DFT results

bare Pd(111), surface Pd atom (bonded to H and 9 Pd; level with the adsorbate-free surface's top heavy atom; one of 3 alike) beside the adsorbed product of the step SiH4 → SiH3* + H*, coverage 0.95 per nm² | r2SCAN on r2SCAN+rVV10 geometries (remark: the product may have lower forms) | Bader atomic charge q(Pd) in the electronic ground state: 0.01 e | net Bader charge of the core-ionized palladium atom, core-hole charge included: 0.20 e | highest minus lowest initial-state Pd 3d5/2 core-level shift (CLS) among like atoms: 0.09 eV
Cu (Fm-3m), cleavage fracture on a (100) plane decorated with Pd_Cu substitutional defects, Pd coverage 3.92 atoms nm⁻² or 1 per 4 primitive 1×1 cells, no net cell charge, cleavage through a 1.79 Å interlayer gap, Pd on the relaxed free surface after separation | r2SCAN meta-GGA | Bader charge on Pd: -0.36 e | shortest Pd-Cu interatomic distance: 2.53 Å | height of palladium relative to the outermost substrate atom: 0.13 Å
MoC (P-6m2), vacancy-assisted Pd migration, substitutional on the Mo site, paired with V_Mo | r2SCAN meta-GGA | Bader atomic charge of palladium in the transition-state configuration: 0.25 e | local magnetic moment on Pd in the transition state: 0 Bohr magnetons | V_rel (saddle point): 1.4 Å^3 | minimum Pd-C distance at the transition state: 2.24 Å | minimum Pd-Mo distance at the transition state: 2.82 Å